the CoZrSi (001) surface [Pnma] (thickness t = 17.6 Å) was studied in DFT-PBEsol, where its calculated band gap equals 0.00 eV.